First-principles data

A neutral La monovacancy in rhombohedral La2Co2Si (R-3m, #166) (35-atom supercell, elemental reference states) was studied in HSE06 hybrid DFT (remark: doubtful: it includes the strain energy of another functional's geometry), where its formation energy equals 2.4 eV.